Simulation summary

crystal & symmetry & system & theory & result \\
\hline
rhombohedral Al4C3 & R-3m & -0.75% biaxial strain in the (11-20) plane & SCAN+rVV10 & E(ε) − E(0) 1.437 meV/atom; average in-plane normal stress (+ tensile, − compressive) -2.977 GPa \\
In4GaP3As2 & R3m & -1.5% uniaxial strain along [11-20] & N12 & E(ε) − E(0) 1.715 meV/atom; stress along the uniaxial loading direction (positive for tension) -1.417 GPa \\
LiNbO3-type magnesium titanate & No. 161 & +1% biaxial strain in the (10-10) plane & PBEsol & E(ε) − E(0) 1.868 meV/atom; average in-plane normal stress (+ tensile, − compressive) 2.906 GPa \\
tetragonal strontium carbide & - & +1% biaxial strain in the (100) plane & PBEsol & E(ε) − E(0) 1.558 meV/atom; average in-plane normal stress (+ tensile, − compressive) 1.371 GPa \\
zincblende boron nitride & - & +1.5% shear strain between [110] and [001] & SCAN+rVV10 & E(ε) − E(0) 1.913 meV/atom; shear stress τ 7.043 GPa \\
orthorhombic GaAlB2Sb4 & No. 25 & +3% biaxial strain in the (001) plane & AM05 & E(ε) − E(0) 14.95 meV/atom; average in-plane normal stress (+ tensile, − compressive) 3.334 GPa \\
B2 CoGa & - & +2% uniaxial strain along [001], other dimensions held & r²SCAN & E(ε) − E(0) 3.543 meV/atom; stress along the uniaxial loading direction (positive for tension) 4.557 GPa \\
tetragonal SiTe2 (silicon ditelluride) & No. 122 & +0.8% uniaxial strain along [001] & r²SCAN & E(ε) − E(0) 0.080 meV/atom; stress along the uniaxial loading direction (positive for tension) 0.092 GPa \\
RbKCaH4 & I4mm & +5.4% shear strain between [001] and [100] & r²SCAN & E(ε) − E(0) 2.168 meV/atom; shear stress τ 0.630 GPa \\
rhombohedral NaLi2BiI6 & No. 146 & +3% biaxial strain in the (0001) plane, other dimensions held & PBEsol & E(ε) − E(0) 7.114 meV/atom; average in-plane normal stress (+ tensile, − compressive) 1.022 GPa \\
wurtzite BP & P63mc & -1.6% uniaxial strain along [11-20] & GFN1-xTB (tight binding) & E(ε) − E(0) 3.376 meV/atom; stress along the uniaxial loading direction (positive for tension) -5.709 GPa \\
AlB2N3 & P-4m2 & +0.5% biaxial strain in the (001) plane & OFR2 & E(ε) − E(0) 0.594 meV/atom; average in-plane normal stress (+ tensile, − compressive) 3.007 GPa \\